Calculated properties

clean Mo(110) vs. a-Si3N4 bearing 4.3 NH2/nm² and 4.3 NH/nm², initial uptake of Mo(CO)6 after the inhibitor 2,2,6,6-tetramethyl-3,5-heptanedione (enol) (100 Pa; a layer with a one-molecule gap in each cell wherever it stays), precursor partial pressure 10 Pa by transition-state theory on rev-vdW-DF2//r²SCAN+rVV10 (no better than guessing on published processes) (remark: this method missed its lab check on sticking probabilities; first steps on ideal surfaces, not a film's selectivity; one patch of a glass that a learned potential made; the slab has a lower form; this approach missed its lab check on selectivity; uptake on Mo(110) may be too high) -> log10(R_Mo(110)/R_Si3N4) for uptake at 150 °C 13.2, log10(R_Mo(110)/R_Si3N4) for uptake at 250 °C 11.5, log10(R_Mo(110)/R_Si3N4) for uptake at 350 °C 10.3